beta-Si3N4 [P63/m], C on N's site next to interstitial O, charge 0, spin 1/2, on the N site with 3 Si at a mean 1.74 Å, about Cs symmetry, nucleus: Si with 4 N at 1.73 to 1.74 Å, 4.81 Å from the atom with the most spin, mean of 2 alike; DD-PBE0 on HSE06 geometries; atomic spin population (Voronoi partitioning): 0.003 electrons
a-In–Ga–Zn–O with cation ratio In:Ga:Zn = 10:1:1, In atom (neighbours O at 2.04, 2.17, 2.26, 2.28 and 2.29 Å; nearest metal In at 2.99 Å; 2.83 Å from the defect) at an O vacancy holding one H (charge 0; as H on metal; the missing O was bonded to 4 In; nearest metals In at 1.9 Å, In at 2.3 Å, Zn at 2.6 Å, In at 2.8 Å and In at 2.9 Å); DFT (r2SCAN) (remark: not checked against measurements; a learned potential made the glass; it may ionize in a larger cell; this method's Ga and In couplings were 30 to 70% too small in two measured radicals; the isotropic part lacks core polarization; this form is never the stable one in HSE06); isotropic hyperfine interaction with the indium-115 nucleus: 1386 MHz; principal value of A(¹¹⁵In) with the smallest magnitude: 1340 MHz; principal hyperfine parameter A$_{ii}$ of ¹¹⁵In (second largest in magnitude): 1343 MHz; principal value of A(¹¹⁵In) with the largest magnitude: 1474 MHz
the gas-phase reaction BiH2Br → BiH + HBr; CCSD(T)//ωB97M-V (remark: not checked against measurements; the products need a change of spin); H$_{TS}$ − H$_{reactants}$ at 298 K, single step: 134.3 kJ mol⁻¹
gas-phase reaction Al(iBu)3 + HF → Al(iBu)2F + isobutane; ωB97M-V//PBE0-D3(BJ); reaction enthalpy change, ΔH$_{rxn}$ (298 K): -194.9 kJ mol⁻¹; reaction free energy at 298 K and 1 bar: -207 kJ mol⁻¹; reaction free energy at 500 K and 1 bar: -217 kJ mol⁻¹; reaction free energy at 700 K and 1 bar: -226 kJ mol⁻¹
gaseous imidazole⁺, doublet, cation of: imidazole; ωB97X-D3(BJ); NH group Hirshfeld spin population: 0.03; Hirshfeld spin population of the nitrogen atom with no attached hydrogen: -0.01
adsorbed NO on ε-TaN(10$\bar{1}$1) (N termination); rev-vdW-DF2 (remark: this method missed its lab check); E$_{ads}$ (negative if bound): -4.41 eV; energy of formation from NH$_{3}$(g), H$_{2}$O(g) and H$_{2}$(g): -0.19 eV
hydroxylated monoclinic HfO$_{2}$($\bar{1}$11) with terminal and bridging OH densities of 2.3 and 2.3 nm⁻² respectively, band of the bend of OH bonded to two Hf (the lower in wavenumber of 2 such; one mode per cell) at the reacting site before the step OH* + CF3COOH → O2CCF3* + H2O, lateral cell size 1.3 nm²; rev-vdW-DF2 (remark: such values missed their lab check in r2SCAN+rVV10); harmonic vibrational frequency: 947 1/cm
rock salt AlN, fully relaxed cell; r2SCAN+rVV10; mean Al charge state from Bader partitioning, positive for electron loss: 2.55 e; mean N charge state from Bader partitioning, positive for electron loss: -2.55 e
amorphous indium gallium oxide with an atomic In:Ga ratio of 2:1, In atom (with a share of the trapped electrons; neighbours O at 2.10, 2.15, 2.25 and 2.27 Å; nearest metal Ga at 2.60 Å; 4.53 Å from the defect) at interstitial H (charge -1; as a hydroxyl; nearest metals Ga at 2.4 Å, In at 2.7 Å, In at 2.8 Å, In at 2.8 Å and In at 3.2 Å); DFT (r2SCAN) (remark: such values missed their lab check, which had only other elements; a learned potential made the glass; it may ionize in a larger cell; metals trap two of the electrons, and in HSE06 such forms are almost never as stable as charge +1); ¹¹⁵In nuclear quadrupole coupling constant (C_Q): -313 MHz; electric-field-gradient (EFG) asymmetry η: 0.86
hcp Ru [P6$_{3}$/mmc, no. 194], Al-vacancy complex, at the global minimum of its migration energy profile; DFT (r2SCAN) (remark: a rival form or path lies close; the same calculation in PBEsol missed its lab check); minimum principal component of the elastic dipole tensor (positive = expansive): -8.2 eV; middle principal value of the elastic dipole tensor P$_{ij}$ (positive = expands the crystal): -8.1 eV; highest principal component of the elastic dipole tensor, P$_{max}$ (positive for expansion of the host): -3.9 eV
single Cs atom on suspended single-layer 1H-TaS$_{2}$ with one V_S in the top face, at the site where it settles coming from above; rev-vdW-DF2 (remark: the same calculation in r2SCAN+rVV10 missed its lab check); atom height above the monolayer mid-plane: 3.15 Å
Ni$_{2}$Al$_{3}$ [P$\bar{3}$m1, no. 164], Al-site Ru, Al sublattice, 2d sites; DFT (r2SCAN); relaxation volume V$_{rel}$ calculated with a supercell of 180 lattice sites: -0.1 Å³; minimum interatomic distance between the defect atom and Ni: 2.46 Å; Bader charge of the Ru defect atom: -1.01 e
adsorbed SiH$_{2}$I$_{2}$ on a fluorinated monoclinic ZrO$_{2}$ ($\bar{1}$11) surface carrying 18.0 F atoms per nm², 0.75 intact molecules per nm²; HSE06-D3//r2SCAN+rVV10 (remark: not checked against measurements; the surface is metastable, as it has a lower form); adsorption energy E$_{ads}$ (negative = exothermic): -0.77 eV
N(CH$_{3}$)$_{2}$(ads) layer on ScSi(010) (Sc/Si-term., c < a < b), simulation cell of 1.16 nm² in the surface plane; RPBE//rev-vdW-DF2 (remark: not checked against measurements; the surface itself rearranges; a forced packing, past saturation; the program warned about an electronic state); average formation energy ΔE$_{form}$ per adsorbed species at 6.9 adsorbates/nm², with gaseous CH$_{4}$, NH$_{3}$ and H$_{2}$ as references: 3.12 eV
orthorhombic Hf$_{0.5}$Zr$_{0.5}$O$_{2}$ capacitor with TiN(111) electrodes, mean line of the regular O atoms 3 to 5.5 Å from the metal in the orthorhombic Hf0.5Zr0.5O2 in a stack; PBEsol on r2SCAN geometries (remark: one small model of the interface); RMS deviation of per-atom initial-state O 1s shifts from their mean: 0.22 eV
elementary step CH$_{3}$N(C)CH$_{2}$* + O* → CH$_{3}$N(C)CH* + OH* on Ni(111); rev-vdW-DF2 (remark: this method missed its lab check); activation barrier from reactants adsorbed at infinite separation: 1.38 eV
reaction Al(CH3)3* → Al(CH3)2* + CH3* on Al-terminated θ-CuAl2(001) precovered with 1.6 dmap per nm², 1.83 nm² cell, dmap: 1-dimethylamino-2-propoxide; RPBE//rev-vdW-DF2 (remark: the layer rearranges into a higher form than its reference, and a lower one may exist; the top lies below the separated reactants or products); saddle-point energy with respect to the gaseous reactant: 0.23 eV
gaseous Ta(OMe)3⁻, doublet, anion of: trimethoxotantalum; ωB97X-D3(BJ) (remark: the ion is at best metastable); Hirshfeld charge q(Ta): 0.05 e; lowest Hirshfeld charge on a single methoxo ligand: -0.38 e; highest charge on one methoxido ligand from Hirshfeld population analysis: -0.33 e; unpaired spin population on tantalum from Hirshfeld analysis: 0.92; lowest net spin population on one methoxy moiety from Hirshfeld partitioning: 0.01; highest Hirshfeld spin population on any one OMe ligand: 0.07
non-crystalline SiC hydrogenated to 42 at.% H (cell formula Si$_{40}$C$_{44}$H$_{60}$), reaction Si-CH3 + H2O → Si-OH + CH4 of one molecule with one Si-CH3 bond, single 1.85 Å bond chosen for low E$_{TS}$, 4 C around the attacked Si, 3 H and 1 Si around the leaving C, whose other bonds make 105°, 111° and 116° with this one; PBE0-D3(BJ) on r2SCAN+rVV10 geometries (remark: barely checked against measurements; the glass is a bond-switching model; probably about 0.2 eV too low, to judge by coupled cluster on molecules); relative TS energy ΔE$_{TS}$ (w.r.t. the gas-phase reactant and guest-free glass): 1.75 eV; barrier height from the molecule's lowest-energy configuration adjacent to the bond: 2.20 eV
surface obtained from bare rutile TiO$_{2}$(110) by removing 0.9 O per nm² and incorporating 2 F for every O lost, lateral cell area of 1.15 nm²; RPBE//r2SCAN+rVV10 (remark: a rebuilt layer, which a real surface needn't reach; sensitive to the slab's thickness); vacuum level shift relative to the unmodified surface, referenced to the electrostatic potential deep in the slab: 0.30 eV
Ge(111), with one H on each top Ge atom, etch step (*Ge)3GeH + HCl(g) → (*Ge)2GeHCl + *GeH (HCl breaking the Ge-Ge back bond), 1.25 nm² cell; transition-state theory on rev-vdW-DF2//r2SCAN+rVV10 (remark: r2SCAN+rVV10 missed its lab check on barriers); log10(r/s⁻¹) for barrier crossing per vacant site from the gas at 1 Torr and 25 °C: -21.5; log10(r/s⁻¹) for barrier crossing per vacant site from the gas at 1 Torr and 250 °C: -10.9; log10(r/s⁻¹) for barrier crossing per vacant site from the gas at 1 Torr and 600 °C: -5.1; log₁₀ of the surface reaction rate constant k (s⁻¹) from the adsorbed state at 25 °C: -14.9
(2×1)-reconstructed Si(100) surface with each dimer atom capped by one Cl, Al atom (in CH3AlCl; bonded to C and Cl, and to Cl of the surface) of reacted AlMe2Cl (split into CH3AlCl2 (with Cl from the slab, with no bond to the surface) and CH3 (on Si)), θ = 0.85 nm⁻²; PBEsol ΔSCF on r2SCAN+rVV10 geometries (remark: not checked against measurements; other products may be lower); Al 2p3/2 binding energy shift relative to Al bonded to 2 C and Cl in gas-phase AlMe2Cl: -0.29 eV
first transition state in the aqueous cleavage of the Si-Si bond of Si(SiH3)2(OH)-SiH3 (a cluster model of silicon) by HF, 4 further explicit waters, etchant at 1 mol/L, associative path; at this point: Si-F forms; B3LYP-D4/C-PCM; d(Si–Si) for the bond to the leaving group: 2.387 Å; modulus of the imaginary frequency ω$_{i}$: 113 1/cm; internuclear distance of the nascent Si–F bond: 2.168 Å; forming bond–leaving group bond angle: 176 deg
water-solvated [TaO(C$_{2}$H$_{4}$NO$_{2}$)$_{2}$(OH)(H$_{2}$O)] complex, distorted pentagonal bipyramidal, singlet, ligand bound by 2 amine N and 2 carboxyl O; ligand, in any protonation state: glycinate; B3LYP-D4/C-PCM with no outer waters; bond length r(O-H) at the H bearing the most positive charge: 0.971 Å; ZPVE: 479.5 kJ mol⁻¹; number of atoms coordinated to Ta: 7
wurtzite BeO, Be-site C, q = -4, C relaxed off-site to a vacancy–interstitial-like geometry, no electron–phonon scattering, defect density 1e20 cm⁻³, isotropic average; HSE06 (partly with r2SCAN force constants) + T-matrix and Boltzmann transport (remark: the same calculation in r2SCAN missed its lab check on dopants that give free carriers; the defect's scattering is probably a little low); phonon heat conductivity at a temperature of 200 K: 121 W m-1 K-1; phonon heat conductivity at a temperature of 400 K: 84.2 W m-1 K-1; phonon heat conductivity at a temperature of 600 K: 68.6 W m-1 K-1
Si-O bond-breaking step in wet etching of a silylated oxide or low-k film by aqueous OH⁻ (cluster model SiF$_{3}$-OSi(CH$_{3}$)$_{3}$), associative pathway, 3 additional explicit waters, etchant concentration 1 mol/L; PBE0-D3(BJ)/SMD//B3LYP-D4 (remark: this method missed its lab check); overall free-energy barrier ΔG‡ (25 °C, largest climb from the reactants or any earlier minimum): 73.3 kJ mol⁻¹; per-bond log10 TST rate (rate in s⁻¹) for 1 M etchant at T = 25 °C: -0.1
clean (2×1)-reconstructed Ge$_{0.875}$Sn$_{0.125}$(001) under −1.9% epitaxial strain, matched to Ge, reaction AsH3(g) → AsH2* + H* (dissociative adsorption) at the two atoms of one dimer (bare Ge and bare Ge), 2.56 nm² slab cell; transition-state theory on r2SCAN+rVV10 (remark: this method missed its lab check on barriers; one random arrangement of the alloy); log10(rate/s⁻¹) per free site from the gas at 1 Torr, 300 °C: 2.7; log10(rate/s⁻¹) per free site from the gas at 1 Torr, 400 °C: 2.7; log10(rate/s⁻¹) per free site from the gas at 1 Torr, 500 °C: 2.7; log10 k (s⁻¹) for barrier crossing from the adsorbed state, 300 °C: 6.7; log10 k (s⁻¹) for barrier crossing from the adsorbed state, 400 °C: 7.5; log10 k (s⁻¹) for barrier crossing from the adsorbed state, 500 °C: 8.2
gaseous SiF(NH2)2, name: diamidofluorosilicon; ωB97M-V//ωB97X-D3(BJ) (remark: not checked against measurements); VIE: 7.85 eV; adiabatic ionization energy (AIE): 6.21 eV; EA (vertical): 0.54 eV; EA (adiabatic): 1.24 eV; negative-ion vertical detachment energy: 2.21 eV
a-In–Ga–Zn–O with cation ratio In:Ga:Zn = 5:1:6, Zn atom (bonded to 4 O; 3.80 Å from the defect) at interstitial H (charge -1; as H on metal; nearest metals Zn at 1.6 Å, In at 2.0 Å, Zn at 3.0 Å, Ga at 3.1 Å and Zn at 3.2 Å); HSE06 on r2SCAN geometries (remark: such values missed their lab check; a learned potential made the glass; usually not the lowest form at this charge); zinc-67 quadrupolar coupling C_Q: -13.1 MHz
gaseous SnH3(tBu), name: (tert-butyl)trihydridotin; ωB97M-V//ωB97X-D3(BJ); energy of the relaxed cation relative to the cation at the neutral geometry: -0.94 eV
H GB diffusion in bcc Mo (along the Σ3(111)[1$\bar{1}$0] STGB); RPBE (remark: the same calculation in r2SCAN missed its lab check); relative stability of substitutional H (energy above the lowest-energy H state there): 0.97 eV; relative stability of the H interstitial (energy above the lowest-energy H state there): 0.00 eV
gaseous SnBr4, name: tin tetrabromide; ωB97M-V//ωB97X-D3(BJ) (remark: not checked against measurements); VIE: 11.00 eV; adiabatic ionization energy (AIE): 10.27 eV; EA (vertical): 1.56 eV; EA (adiabatic): 2.56 eV; negative-ion vertical detachment energy: 3.50 eV